Calculated properties

formula, method, remark, static dielectric constant ε_0
Al0.58Si0.22Sr0.2O1.51 glass, DFT-r2SCAN, a learned potential made the glass, 7.828
Se0.42Ge0.3Te0.28 glass, DFT-r2SCAN, a learned potential made the glass, 13.903
Si0.73Ti0.17B0.1O1.95 glass, DFT-r2SCAN, a learned potential made the glass, 5.086
amorphous Al79Zr21 oxide, DFT-r2SCAN, a learned potential made the glass, 12.639
Ta0.81Hf0.11Ga0.08Ox glass, DFT-r2SCAN, a learned potential made the glass, 18.412
melt-quenched amorphous (Al2O3)0.384(SiO2)0.4(Na2O)0.12(Y2O3)0.096, DFT-r2SCAN, a learned potential made the glass, 7.277
Sn0.47In0.23Ga0.2Zn0.1O1.69 glass, DFT-r2SCAN, a learned potential made the glass, 13.099
Te0.52S0.35Ge0.13 glass, DFT-r2SCAN, a learned potential made the glass, 19.070
Te0.39S0.32Si0.29 glass, DFT-r2SCAN, a learned potential made the glass, 7.699
Te0.72Si0.28 glass, DFT-r2SCAN, a learned potential made the glass, 10.581
zinc indium oxide glass (In/(Zn+In) = 0.26), DFT-r2SCAN, a learned potential made the glass, 14.378
Te0.53Se0.27Ge0.2 glass, DFT-r2SCAN, a learned potential made the glass, 16.276